Calculated properties

When Ge on Mg's site in MgZn7Se8 [F-43m] (an ordered alloy) is calculated with HSE06, the ZPL energy for electron capture by the +2 charge state is 1.25 eV, the reorganisation energy λ for electron capture by a centre of charge +2 is 0.56 eV, the mean phonon energy Eph for capture of an electron by the +2 charge state is 24 meV, the lower bound to the Huang-Rhys S factor for electron capture at a centre in charge state +2 is 22.8, the classical ΔEb for nonradiative electron capture at charge +2 is 0.22 eV and the PL peak position for radiative electron capture by the +2 charge state is 0.69 eV.
We ran HSE06 on P(i) in ordered Ga0.875Al0.125As [#216] (ordered alloy) (remark: a lower state may be missing; a charge may not be stable; this method missed its lab check on levels) and found that its zero-phonon line energy E_ZPL for capture of a hole by the defect with charge 0 is 0.81 eV and its relaxation energy for hole capture in charge state 0 is 0.69 eV.
When K(Y) in YAl3N4 [#8] (ordered alloy) is calculated with DD-RSH-CAM, the ZPL energy for electron capture by the 0 charge state is 2.30 eV, the reorganisation energy λ for electron capture by a centre of charge 0 is 0.88 eV, the mean phonon energy Eph for capture of an electron by the 0 charge state is 61 meV, the lower bound to the Huang-Rhys S factor for electron capture at a centre in charge state 0 is 14.5, the classical ΔEb for nonradiative electron capture at charge 0 is 0.57 eV and the PL peak position for radiative electron capture by the 0 charge state is 1.41 eV.
When Nb(Zn) in ordered Mg0.5Zn0.5Se [#115] (ordered alloy) is calculated with HSE06, the ZPL energy for electron capture by the +2 charge state is 2.21 eV, the reorganisation energy λ for electron capture by a centre of charge +2 is 0.41 eV, the mean phonon energy Eph for capture of an electron by the +2 charge state is 30 meV, the lower bound to the Huang-Rhys S factor for electron capture at a centre in charge state +2 is 13.7, the classical ΔEb for nonradiative electron capture at charge +2 is 1.98 eV and the PL peak position for radiative electron capture by the +2 charge state is 1.80 eV.
We ran r2SCAN+rVV10 with HSE06 band edges on Ru(Mg) in ordered Mg0.75Cd0.25Te [#215] (ordered alloy) and found that its zero-phonon line energy E_ZPL for capture of a hole by the defect with charge -1 is 1.80 eV, its relaxation energy for hole capture in charge state -1 is 0.16 eV and its emission FWHM at 300 K for hole capture in charge state -1 is 0.21 eV.
When Rh(Cd) in CdTe is calculated with r2SCAN+rVV10 with HSE06 band edges, the ZPL energy for electron capture by the +1 charge state is 1.28 eV, the reorganisation energy λ for electron capture by a centre of charge +1 is 0.14 eV, the mean phonon energy Eph for capture of an electron by the +1 charge state is 16 meV, the lower bound to the Huang-Rhys S factor for electron capture at a centre in charge state +1 is 8.7, the classical ΔEb for nonradiative electron capture at charge +1 is 2.32 eV and the luminescence band width at 300 K for capture of an electron by the defect with charge +1 is 0.20 eV.
When Ta(Al) in ordered Ga0.5Al0.5Sb [#115] (ordered alloy) is calculated with HSE06, the ZPL energy for electron capture by the +1 charge state is 0.87 eV, the reorganisation energy λ for electron capture by a centre of charge +1 is 0.07 eV, the PL peak position for radiative electron capture by the +1 charge state is 0.81 eV and the luminescence band width at 300 K for capture of an electron by the defect with charge +1 is 0.14 eV.
We ran r2SCAN+rVV10 with HSE06 band edges on Ge(Te) in alpha-Bi2Te3 (6c site, 3 Bi and 2 Te neighbors at an average distance of 3.36 Å) (remark: this method missed its lab check on levels) and found that its ZPL energy for electron capture by the +4 charge state is 0.47 eV.
We ran DD-RSH-CAM on Pd(i) in alpha-Ga2O3 (remark: a lower state may be missing; this method missed its lab check on levels) and found that its ZPL energy for electron capture by the +3 charge state is 3.38 eV, its reorganisation energy λ for electron capture by a centre of charge +3 is 1.52 eV, its mean phonon energy Eph for capture of an electron by the +3 charge state is 78 meV, its lower bound to the Huang-Rhys S factor for electron capture at a centre in charge state +3 is 19.4, its classical ΔEb for nonradiative electron capture at charge +3 is 0.57 eV and its PL peak position for radiative electron capture by the +3 charge state is 1.86 eV.
We ran HSE06 on Au(Al) in ordered Ga0.25Al0.75P [#215] (ordered alloy) and found that its ZPL energy for electron capture by the 0 charge state is 1.38 eV, its reorganisation energy λ for electron capture by a centre of charge 0 is 0.18 eV, its mean phonon energy Eph for capture of an electron by the 0 charge state is 35 meV, its lower bound to the Huang-Rhys S factor for electron capture at a centre in charge state 0 is 5.1, its classical ΔEb for nonradiative electron capture at charge 0 is 2.03 eV and its PL peak position for radiative electron capture by the 0 charge state is 1.20 eV.
We ran HSE06 on Hf(Al) in luzonite Ga0.75Al0.25As [#215] (ordered alloy) (remark: this method missed its lab check on levels) and found that its zero-phonon line energy E_ZPL for capture of a hole by the defect with charge 0 is 1.40 eV, its relaxation energy for hole capture in charge state 0 is 0.08 eV, its vertical emission energy for radiative hole capture by the 0 state is 1.32 eV and its emission FWHM at 300 K for hole capture in charge state 0 is 0.15 eV.
When Ta(i) in zircon-type HfSiO4 is calculated with DD-RSH-CAM (remark: a lower state may be missing; this method missed its lab check on levels), the zero-phonon line energy E_ZPL for capture of a hole by the defect with charge +2 is 4.89 eV, the relaxation energy for hole capture in charge state +2 is 1.02 eV, the mean phonon energy Eph for capture of a hole by the +2 charge state is 78 meV, the Huang–Rhys factor (lower bound) for hole capture in the +2 charge state is 13.1, the classical NMP hole-capture barrier (initial charge state +2) is 3.65 eV and the vertical emission energy for radiative hole capture by the +2 state is 3.87 eV.